{"formula": "amorphous InGaZnO4 of low density (5.53 g/cm³)", "case": "O atom (bonded to 1 In, 1 Ga and 1 Zn; 2.56 Å from the defect) at an O vacancy holding two H (charge 0; as two H on metals; the missing O was bonded to 2 In, 1 Ga and 1 Zn; nearest metals Ga at 1.7 Å, Zn at 2.1 Å, In at 2.5 Å, In at 2.8 Å and Ga at 2.9 Å)", "xc": "r2SCAN", "remark": "not checked against measurements; a learned potential made the glass; with the core hole its sign may differ", "initial-state O 1s binding-energy shift (relative to its element's mean in the defect-free film) [eV]": -0.23, "initial-state O 1s binding-energy shift (relative to the same atom without the defect) [eV]": 0.02}